r2SCAN+U run on Zr15VO32 [P1] finished: electron density-of-states effective mass = 9.7 m_e, effective density of states in the conduction band at room temperature = 7.6e+20 cm⁻³, energy of the next same-spin conduction band above the lowest conduction band = 0.08 eV, absolute energy difference between the majority- and minority-spin conduction band edges = 0.72 eV, density of states effective mass of holes = 10 m_e, effective density of states at the valence band edge at room temperature = 8.3e+20 cm⁻³
r2SCAN+rVV10 run on PbAc2I2 [R-3m] finished: electron density-of-states effective mass = 1.6 m_e, effective density of states in the conduction band at room temperature = 5.1e+19 cm⁻³, energy separation to the next conduction band = 1.43 eV, effective mass of holes = 1.6 m_e, density of states effective mass of holes = 3.5 m_e, effective density of states at the valence band edge at room temperature = 1.6e+20 cm⁻³
r2SCAN+rVV10 run on ordered Cs2.5Na0.5As [P6_3/mmc] finished: electron density-of-states effective mass = 0.24 m_e, effective density of states in the conduction band at room temperature = 3e+18 cm⁻³, energy separation to the next conduction band = 0.49 eV, effective mass of holes = 3.0 m_e, density of states effective mass of holes = 5.3 m_e, effective density of states at the valence band edge at room temperature = 3.1e+20 cm⁻³
r2SCAN+rVV10 run on CaAgBiTe3 [P2_1/m] finished: electron density-of-states effective mass = 0.66 m_e, effective density of states in the conduction band at room temperature = 1.4e+19 cm⁻³, energy separation to the next conduction band = 0.13 eV, effective mass of holes = 0.74 m_e, density of states effective mass of holes = 2.0 m_e, effective density of states at the valence band edge at room temperature = 7e+19 cm⁻³
r2SCAN meta-GGA run on LaGaIrO6 [P-31c] finished: electron density-of-states effective mass = 2.8 m_e, effective density of states in the conduction band at room temperature = 1.2e+20 cm⁻³, energy of the next same-spin conduction band above the lowest conduction band = 0.00 eV, effective mass of holes = 2.8 m_e, density of states effective mass of holes = 3.7 m_e, effective density of states at the valence band edge at room temperature = 1.8e+20 cm⁻³
r2SCAN meta-GGA run on SrIn2SnO6 [R3] finished: electron density-of-states effective mass = 0.25 m_e, effective density of states in the conduction band at room temperature = 3.2e+18 cm⁻³, energy separation to the next conduction band = 4.51 eV, effective mass of holes = 6.7 m_e, density of states effective mass of holes = 20 m_e, effective density of states at the valence band edge at room temperature = 2.2e+21 cm⁻³
r2SCAN+U run on Ti8O13 [R-3] finished: electron density-of-states effective mass = 17 m_e, effective density of states in the conduction band at room temperature = 1.7e+21 cm⁻³, energy of the next same-spin conduction band above the lowest conduction band = 0.00 eV, effective mass of holes = 41 m_e, density of states effective mass of holes = 20 m_e, effective density of states at the valence band edge at room temperature = 2.2e+21 cm⁻³
r2SCAN+rVV10 run on NaLiPuBr6 [P-31c] finished: electron density-of-states effective mass = 6.4 m_e, effective density of states in the conduction band at room temperature = 4.1e+20 cm⁻³, energy of the next same-spin conduction band above the lowest conduction band = 0.00 eV, absolute energy difference between the majority- and minority-spin conduction band edges = 1.21 eV, effective mass of holes = 3.3 m_e, density of states effective mass of holes = 3.2 m_e